reaction Si2H6* → SiH3SiH2* + H* on Si-terminated CoSi2(111) precovered with 3.6 CO per nm², slab area 1.12 × 10⁻¹⁴ cm² per cell; optB88-vdW//rev-vdW-DF2 (remark: the same calculation in rev-vdW-DF2 missed its lab check on clean surfaces' barriers); reaction barrier measured from the adsorbed reactant: 0.64 eV; transition-state energy relative to the separately adsorbed products: 1.07 eV; E_TS − E(gas-phase reactant): 0.13 eV
the reaction cyclo[CH(SiCl2)CHCHCHCH]* → (Cp)* + SiCl2* on Si-terminated TiSi(210) (axes b < c < a); RPBE//rev-vdW-DF2 (remark: the saddle has no imaginary mode on a rigid slab; the saddle is mainly another motion than the bond's breaking); reaction barrier measured from the adsorbed reactant: 0.43 eV
decomposition of adsorbed Co(CH3)Cl to adsorbed CoCl and adsorbed CH3 on Al/Co-terminated CoAl(110); RPBE//rev-vdW-DF2 (remark: the top lies below the separated reactants or products); reaction barrier measured from the adsorbed reactant: -0.16 eV
COH(a) → CO(a) + H(a) on the Si-terminated (110) face of Mo5Si3; r²SCAN+rVV10//rev-vdW-DF2 (remark: the same calculation in rev-vdW-DF2 missed its lab check); reaction barrier measured from the adsorbed reactant: 1.17 eV